{"compound": "NaAu2Sb2", "space_group": "C2/m", "method": "r2SCAN+rVV10", "magnetic moment [Bohr magnetons per atom]": 0.0}
{"compound": "Mn₄C", "space_group": "Pm3̄m", "system": "(1 0 0) face", "method": "r²SCAN", "surface energy [J/m^2]": 1.8}
{"compound": "InBF4", "space_group": "Pnma", "system": "(210) surface", "method": "r²SCAN", "surface energy [J/m^2]": 0.1}
{"compound": "Ca3La2Ag3VF18", "space_group": "Pm", "method": "PBE0", "V/N [Å3/atom]": 14}
{"compound": "potassium yttrium diphosphate (KYP₂O₇)", "space_group": "Cmcm", "method": "r2SCAN+U ΔSCF, scaled to measurement", "predicted lowest Ce³⁺ 4f → 5d excitation energy [eV]": 3.90}
{"compound": "tristrontium tungstate (Sr₃WO₆)", "space_group": "P2₁/c", "method": "HSE", "calculated Eg^dir [eV]": 4.74, "calculated band gap with SOC [eV]": 4.50}
{"compound": "Ba₂Pd₃", "space_group": "Cmcm", "system": "(0 1 0) face", "method": "r²SCAN", "electron work function [eV]": 1.9}
{"compound": "MgIrSi", "space_group": "Pnma", "system": "(112) surface", "method": "r²SCAN", "surface energy [J/m^2]": 1.5}
{"compound": "MgSiAsP", "space_group": "I2₁2₁2₁", "system": "carriers: electrons", "method": "HSE06 with spin-orbit coupling where it matters, at 300 K", "m*_DOS,e (HSE06) [m_0]": 0.34}
{"compound": "Y₆GeS₄", "space_group": "Cmcm", "method": "r2SCAN+rVV10", "E_form [eV per atom]": -1.9}
{"compound": "TiSiO4", "space_group": "F-43m", "method": "a search for hops corrected in HSE06 (with a learned potential, which alone relaxed some or all structures)", "copper interstitial migration energy along the most favorable pathway (HSE06) [eV]": 0.612}
{"compound": "RbSnTe₂", "space_group": "I4/mcm", "method": "r²SCAN", "density [g/cm³]": 5.07, "signed distance to the hull of all other phases (positive above) [meV atom⁻¹]": 37, "cohesive energy of the solid [eV per atom]": 2.79, "DOS at the Fermi level [per eV per atom]": 0.29}
{"compound": "(N₃S₄)(NO₃)", "space_group": "P2₁/c", "method": "r2SCAN+rVV10", "bulk elastic modulus [GPa]": 16}
{"compound": "RbGe₃As₃", "space_group": "Pnma", "method": "HSE", "calculated VBM–CBM gap [eV]": 1.5}
{"compound": "BaGaGe", "space_group": "P6₃/mmc", "system": "(112̄8) face", "method": "r²SCAN", "surface energy [J/m^2]": 0.6}
{"compound": "SbPO₂F₆", "space_group": "P1̄", "method": "r2SCAN+rVV10", "modulus of elasticity in shear [GPa]": 8, "modulus of elasticity in tension [GPa]": 20}